When CuRh₂ScB (P4/mmm) is calculated with r2SCAN meta-GGA, the energy of formation is -0.60 eV per atom.

When Al₄CoCr₃ (P4/mmm) is calculated with PET-OMat-S (machine-learned potential), the energy of formation is -0.15 eV per atom.

When YAu₅S₄ (P1̄) is calculated with vdW-DF-C09 (remark: doubtful: it includes the strain energy of another functional's geometry), the energy of formation is -0.47 eV per atom.

We ran optB86b-vdW on In₄Lu (P2₁/m) (remark: doubtful: it includes the strain energy of another functional's geometry) and found that its energy of formation is -0.22 eV per atom.

We ran r2SCAN meta-GGA on GdSc2ZnN (P4/mmm) and found that its energy of formation is -0.97 eV per atom.

We ran r2SCAN meta-GGA on WNi7 (I4/mmm) and found that its energy of formation is 0.02 eV per atom.

We ran DFT (PBEsol) on PtFeB₂ (Amm2) and found that its energy of formation is -0.15 eV per atom.

We ran r²SCAN+rVV10 on Ni₅Ti (C2/m) (remark: doubtful: it includes the strain energy of another functional's geometry) and found that its energy of formation is -0.25 eV per atom.

We ran HSE06 hybrid DFT on Co₂Nb₃TaSi₄ (C2) and found that its energy of formation is -0.65 eV per atom.

When PdNiV (Pmmn) is calculated with DFT (PBEsol), the energy of formation is -0.25 eV per atom.

When Li₄CaP₂ (R3̄m) is calculated with SevenNet-0 (machine-learned potential), the energy of formation is -0.83 eV per atom.

We ran HSE06 hybrid DFT on BaPd2Ga (Pmmn) and found that its energy of formation is -0.84 eV per atom.